DFT results

Q: What does LDA give for barium chromium oxide (BaCrO3) (Pm-3m) (on the lattice of BaMoO3)?
A: The C12 is 103.5 GPa, the C44 is 117.8 GPa and the VRH Poisson's ratio is 0.275.

Q: What does PBE+rVV10L give for vanadium platinum selenide (VPt2Se6) (C2/m) (-1.5% biaxial strain in the (001) plane)?
A: The density of electronic states g(E) within roughly 0.2 eV on either side of the Fermi level is 0.456 states/eV per atom, the spin polarisation in the vicinity of the Fermi level is 66.83 % and the maximum spin magnetic moment on a single atom is 1.419 μB.

Task: estimate the WC result for Li2CuBi (Fm-3m) (at 16 GPa).
Answer: density of electronic states g(E) within roughly 0.2 eV on either side of the Fermi level 0.279 states/eV per atom and Fermi velocity averaged over the Fermi surface 8.328 10⁵ m/s

Q: What does r²SCAN give for HfWO4 (Cmmm)?
A: The longest W–X distance (X = first-shell neighbor) is 2.054 angstrom.